DFT results

| Compound | Symmetry | Case | Method | Remark | T_N (HSE06, fit to magnetic configurations) [K] | experimental value |
|---|---|---|---|---|---|---|
| Ca₂FeAlO₅ (tetracalcium aluminoferrite) | Ima2, #46 | - | HSE06 fit to orders, Monte Carlo | classical, and 520 K with the quantum factor | 371 | Néel temperature = 333 K |
| VO (vanadium monoxide) | Pmmn, #59 | transition: Néel | HSE06 fit to orders, Monte Carlo | from a model that lacks a coupling along its rows | 783 | - |
| Mn₈Ba₈O₂₁ | Pm, #6 | transition: Néel | HSE06 fit to orders, Monte Carlo | - | 109 | - |
| rock-salt nickel oxide | - | transition: Néel | HSE06 fit to orders, Monte Carlo | - | 317 | Néel temperature = 525 K (bulk) |
| VAlO₃ | R3̄, #148 | transition: Néel | HSE06 fit to orders, Monte Carlo | - | 39 | - |
| Ba3FeNb2O9 | P-3m1 | - | HSE06 fit to orders, Monte Carlo | classical, and 6.2 K with the quantum factor | 4 | - |